Simulation summary

aqueous oxidation of the Si-H bond of Si(OSiH3)3-H (a cluster model of silicon's native oxide) by H2O2 with H3O⁺, 3 further explicit waters, etchant at 1 mol/L, its parts already together, multistep oxidation / ωB97M-V/C-PCM//B3LYP-D4 (remark: this method missed its lab check) / Gibbs energy barrier at 25 °C (largest rise from the reactants or any minimum reached first) 123.8 kJ/mol / log10 of the Eyring rate per bond in s⁻¹ (25 °C, 1 mol/L of preassociated etchant) -8.9
amorphous In-Ga-Zn oxide (In:Ga:Zn = 1:1:2), O atom (of a hydroxyl; neighbours Ga at 1.85 Å (which has 4 O), In at 2.36 Å (4 O), In at 2.44 Å (5 O); H at 0.984 Å; 0.98 Å from the defect) at interstitial H (charge -1; as a hydroxyl; nearest metals Ga at 2.4 Å, In at 2.7 Å, In at 2.8 Å, Zn at 3.0 Å and In at 3.0 Å) / r2SCAN meta-GGA (remark: such values missed their lab check; a learned potential made the glass; it may ionize in a larger cell; metals trap two of the electrons, and in HSE06 such forms are almost never as stable as charge +1; includes a lasting rearrangement of the glass) / quadrupole coupling C_Q of ¹⁷O -5.53 MHz / field-gradient asymmetry η 0.55
180° domain wall lying on (10-10) in R3c LiTaO3, the X wall, at -2% biaxial strain across the polar axis / r2SCAN+rVV10 (remark: not checked against measurements) / theoretical band gap (of a single domain, on the supercell's k-mesh) 4.4 eV / theoretical band gap (with the walls, on the supercell's k-mesh) 4.0 eV / valence band edge relative to a single domain's 0.06 eV / conduction band edge relative to a single domain's -0.37 eV
splitting of a free WF3Cl molecule into neutral WF3 and Cl fragments / ωB97M-V//ωB97X-D3(BJ) (remark: not checked against measurements; a ground state's spin is unsure) / bond dissociation energy at 0 K 3.89 eV
Ru atom occupying an Ta site in amorphous Ta2N, mean over sites / PBEsol on r2SCAN geometries (remark: not checked against measurements; a learned potential made the glass; some hops differ from the host atom's; only 2 sites gave a value; sites were chosen for an easy hop of the host's atom) / binding energy to a neighbouring Ta vacancy (positive if they attract) -0.17 eV / activation energy of the vacancy hop relative to Ta's own (barrier difference less binding) -0.06 eV
hcp Ru(0001) / 6 atomic planes of O-terminated rutile RuO2(100) / hcp Ru(0001) junction, listed from the bottom up, matched at 12:5:12 surface cells, strained by up to 3%, close-packed rows parallel / LAK + Landauer transport (remark: the same calculation in r2SCAN missed its lab check on sharp joins of pure metals; an idealized interface; a layer is distorted or partly rebuilt) / specific resistance 1.87 fΩ m² / mean electron reflection probability 76.3 % / Landauer conductance per area 0.4075 ×10¹⁵ S/m²
bare Si(001)-(2×1) surface, biaxial strain +3.0%, reaction Sb (second layer) + Si (top layer) → Sb (top layer) + Si (second layer) (direct exchange between the top two layers; the two bonded atoms swap places directly, with no adatom or vacancy to help), 2.51 nm² cell / r2SCAN+rVV10 (remark: not checked against measurements; a bare dimer is flat rather than buckled in some state; its electronic state is in doubt; on this stretched face a flat dimer may be lower) / activation barrier 0.77 eV / reverse barrier 1.81 eV
H2 on clean CoSi2(111) with a Si-Co-Si trilayer termination, coverage 0.91 per nm², intact / r2SCAN+rVV10 (remark: not checked against measurements; at best metastable, as a reacted form is lower in r2SCAN+rVV10) / adsorption energy (negative if bound) -0.04 eV